- Ni4GeSi3 in Pm, +3.38% shear strain between [001] and [100]: GGA-PBE mean density of states in a window of roughly ±0.2 eV centred on EF 0.299 states/eV per atom, E_strain 5.616 meV atom⁻¹, shear component of the stress tensor 4.195 GPa
- NiAs-type CrTe, [112̄0], [0001] shear strain component = +2.25%: GGA-PBE mean NN distance 2.821 Å, min. Cr–1NN distance 2.821 Å, maximum distance from Cr to its first-shell neighbors 3.131 Å